Simulation summary

Calculations on an In atom (bonded to 6 O; 3.70 Å from the defect) at interstitial H (charge -1; as H on metal; nearest metals In at 1.8 Å, In at 2.1 Å, Zn at 2.9 Å, In at 3.4 Å and In at 3.5 Å) in amorphous InGaZnO4 of low density (5.53 g/cm³) with r2SCAN meta-GGA (remark: such values missed their lab check, which had only other elements; a learned potential made the glass; usually not the lowest form at this charge) yield a ¹¹⁵In quadrupolar coupling constant C_Q of -192 MHz and an EFG asymmetry parameter η of 0.27.